With r2SCAN ΔSCF on r2SCAN+rVV10 geometries, we obtain for a surface Mg atom (bonded to 5 O, and to Cl of the adsorbate; level with the adsorbate-free surface's top heavy atom; one of 2 alike) beside intact adsorbed AlCl3 on bare MgO(100) (coverage 0.71 per nm²) (remark: its lab check passed, but had no case like this) a ΔBE(Mg 2p3/2) vs. the substrate peak of 0.78 eV, an initial-state Mg 2p3/2 chemical shift referenced to the substrate signal of 0.61 eV and a Mg 2p3/2 final-state shift vs. the substrate line of 0.17 eV. Calculations on F transfer from adsorbed Al(CH3CH(CH2)CH3)3F to the Al-terminated RuAl(100) surface to leave adsorbed Al(CH3CH(CH2)CH3)3 with RPBE//rev-vdW-DF2 (remark: only an estimate, as no saddle converged; the top lies below the separated reactants or products) yield an E_a from the adsorbed reactant of 0.35 eV. Calculations on the gas-phase reaction Ru(cyclo[CHCHCHCHN])(EtCp) + Si(OH)(NH2)3 → Ru(OSi(NH2)3)(EtCp) + cyclo[CHCHCHCHNH] (second reactant: a molecular model of a silanol on nitride; surface modeled: silicon nitride) with ωB97X-D3(BJ) yield a first reactant's reacting Ru–N bond length of 2.18 angstrom, a Mayer bond index for the Ru-N bond that reacts in the first reactant of 0.42, a Hirshfeld stockholder charge of the first reactant's ruthenium atom of 0.31 e, a separation between the H and O atoms of the second reactant's reacting bond of 0.96 angstrom and a BO_Mayer(H–O) of the reacting bond in reactant 2 of 0.94. Calculations on the gas-phase reaction BiH3 + H2O → BiH2(OH) + H2 with transition-state theory on CCSD(T)//PBE0-D3(BJ) (remark: not checked against measurements; the barrier from the reactants' complex may be much higher) yield a lg(k′/s⁻¹) at 200 °C and 100 Pa coreactant partial pressure, pseudo-first-order of -15.1, a lg(k′/s⁻¹) at 300 °C and 100 Pa coreactant partial pressure, pseudo-first-order of -11.8 and a lg(k′/s⁻¹) at 400 °C and 100 Pa coreactant partial pressure, pseudo-first-order of -9.5. With HSE06 on r2SCAN geometries, we obtain for a Ga atom (bonded to 4 O; 3.96 Å from the defect) at an O vacancy holding two H (charge 0; as two H on metals; the missing O was bonded to 1 In and 3 Zn; nearest metals Zn at 1.9 Å, In at 2.0 Å, Zn at 2.1 Å, Zn at 2.9 Å and Zn at 3.1 Å) in a-InGaZnO4 (low density, 4.75 g/cc) (remark: such values missed their lab check; a learned potential made the glass) a ⁷¹Ga QCC (C_Q) of 16.4 MHz. Calculations on substitutional Hf on the W site next to S vacancy in freestanding 2H-WS2 monolayer with rev-vdW-DF2 (remark: not checked against measurements) yield a formation energy when neutral (from hcp Hf, bcc W and α-S) of 2.52 eV. Calculations on Cu4 cluster on H-terminated Si(110) (one H per top Si atom) (unreacted on the surface) with HSE06+D3(BJ)//r2SCAN+rVV10 (remark: the same calculation in r2SCAN+rVV10 missed its lab check; rests on an intact structure that is metastable against reacting with the surface) yield an energy of the heaped or upright form less the flat-lying form of -0.42 eV. With r2SCAN-D4/SMD//B3LYP-D4 with 12 explicit outer waters, we obtain for the electrode reaction [SnCl3(H2O)3]⁺ + 2 e⁻ = [SnCl3]⁻ + 3 H2O in water (remark: the method's mean absolute error on like measurements is 0.30 V) a standard electrode potential vs SHE of 0.05 V. Calculations on the gas-phase dissociation Ru(EtCp)Et(CO) → Ru(EtCp)Et + CO with PBE0-D3(BJ)//ωB97X-D3(BJ) (remark: not checked against measurements) yield a ΔE_diss(0 K) of 2.37 eV. With r2SCAN + harmonic transition-state theory, we obtain for a normal near-interfacial Ge-Ge bond in a nitrided-GeO2-on-Ge structure ((001) orientation) (1.1 Å into the Ge from interface 2, total charge +1, reaction: Ge-H-Ge → Ge-Ge + H on a nearby anion) (remark: one path at one site in one model; only H's modes are counted; no tunnelling; not checked against measurements) a forward kinetic isotope effect, k_H/k_D, at 125 °C of 1.6 and a forward kinetic isotope effect, k_H/k_D, at 400 °C of 1.5. Calculations on the Σ9(114)[1-10] symmetric tilt GB in fcc Rh with r2SCAN + Landauer transport (remark: this method missed its lab check) yield an area-normalized resistance of 0.409 fΩ m², an average electron reflection coefficient of 49.2 % and a Landauer conductance per unit area of 1.203 ×10¹⁵ S/m². With hybrid DFT (HSE06), we obtain for Rh on Si's site in 4H-SiC (P63mc) (on the 2b site with 4 C neighbours at a mean 1.89 Å) a ZPL position for hole capture by a center of charge 0 of 1.58 eV, a reorganization energy for hole capture by the q = 0 defect of 0.33 eV, a mean phonon energy of the q → q + 1 hole-capture transition with q = 0 of 86 meV, a lower bound on the HR factor for hole capture at charge 0 of 3.8, a classical barrier for nonradiative hole capture in charge state 0 of 1.18 eV and a luminescence band maximum for radiative capture of a hole by the defect with charge 0 of 1.25 eV.